First-principles data

| compound | symmetry | system | functional | theoretical E_g (direct) [eV] |
|---|---|---|---|---|
| Al₈As₇Sb | Pm, no. 6 | uniaxial strain ε = +1.2% along [010] | HSEsol | 1.886 |
| BiSbTe3 | - | sheet | DFT-PBE | 1.052 |